Computed values

We ran SevenNet-l3i5 (machine-learned potential) on Ni2YB2C (space group I4/mmm) (+1.5% [001]/[100] shear strain) and found that its strain energy per atom is 0.343 meV/atom and its shear stress is 0.686 GPa.
When YCd2SrTe4 (space group Imma) (Imma-type order, 46% pairs of dissimilar atoms) is calculated with DFT-r2SCAN, the total energy with respect to the P2/m-ordered phase is 0.323 meV/atom.
We ran DFT (LDA) on SiSn (space group F-43m) and found that its formation energy per atom is 0.14 eV atom⁻¹.
When SnVW2S8 (space group P3m1) is calculated with r2SCAN+rVV10, the net magnetization is 0.09 Bohr magnetons per atom.